Crystal	Space group	System	experiment	Functional	Remark	Result
HfSbSiSe6	P21/c	-	-	r2SCAN+rVV10	-	ρ_calc 5.67 g/cc; energy above the lowest-energy combination of other phases 27 meV per atom; cohesive energy Ec 4.13 eV atom⁻¹; N(EF) 0.13 per eV per atom
BiCrBPTe6	Pca21	-	-	r2SCAN+rVV10	-	formation energy 0.0 eV atom⁻¹
ThIrCu	Pnma	(101) surface	-	r2SCAN meta-GGA	-	vacuum work function 3.9 eV
GeV2Se5	C2/m, No. 12	-	-	r2SCAN+rVV10	the magnetic order is undecided	maximum magnetic moment on an individual atom 1.55 Bohr magnetons; magnetization 0.00 T; energy of the lowest non-ferromagnetic order relative to the ferromagnetic state -1 meV per magnetic atom
BaGa5Si3	C2/m, No. 12	-	-	r2SCAN meta-GGA	-	cell volume per atom 22 Å³/atom
Co19NiAl15	I4, No. 79	-	-	r2SCAN meta-GGA	the magnetic order is undecided	energy of the lowest non-ferromagnetic order relative to the ferromagnetic state -1 meV per magnetic atom
NaCl-type thorium mononitride	-	(110) slab	ThN (Fm-3m): work function = 3.1 eV	DFT-LDA	-	vacuum work function 2.5 eV
ZnO	P6222	-	ZnO (hexagonal): band gap = 3.2 eV (300 K, direct)	HSE06 hybrid DFT	-	calculated band gap Eg 2.1 eV
GaSbPo2	R-3m, No. 166	(21-34) slab	-	r2SCAN+D4	-	specific surface energy 0.3 J/m²
ScSbSe2	P-1	-	-	r2SCAN+rVV10	-	formation energy -1.3 eV atom⁻¹
CdSc2S4	Imma, No. 74	-	-	r2SCAN meta-GGA	-	G-modulus 37.5 GPa; tensile modulus 94.9 GPa
Sr8YV3O16	P4/m	-	-	r2SCAN+U	-	ρ_calc 5.07 g/cc; energy above the lowest-energy combination of other phases 51 meV per atom